First-principles data

BaBiLa in I4/mmm, (100) face, 4.9 Å film by DFT (PBEsol) => DOS within ~0.2 eV of E_F 2.119 states/eV per atom
Au5ScY4 in P4/mmm by vdW-DF3-opt2 (remark: doubtful: it includes the strain energy of another functional's geometry) => enthalpy of formation -0.9 eV per atom